We ran HSE03 on MgCd₂ZnTe₃S [Cm] (remark: doubtful: it includes the strain energy of another functional's geometry) and found that its energy of mixing from MgCd2ZnTe4 and MgCd2ZnS4 in the P-42m structure is 32.59 meV/atom.

We ran HSE06 on MgCd₂ZnTeS₃ [Cm] and found that its energy of mixing from MgCd2ZnTe4 and MgCd2ZnS4 in the P-42m structure is 38.97 meV/atom.